DFT results

CaTi<sub>4</sub>O<sub>9</sub> [P4/n]; r2SCAN+rVV10; volume 11.6 Å³ per atom
Y3Au7Si4 [Immm]; r2SCAN; volume 18.6 Å³ per atom
YbZnIn [P63/mmc]; r2SCAN; volume 22.7 Å³ per atom
ZnSb<sub>4</sub>O<sub>9</sub> [P2/c]; HSE06; volume 13.2 Å³ per atom